Calculated properties

rhombohedral Bi2MnSe4 by r2SCAN+rVV10 (remark: the magnetic order is undecided) → magnetic moment 0.71 μB/atom
Sc2CdO (#166) by r2SCAN meta-GGA → magnetic moment 0.00 μB/atom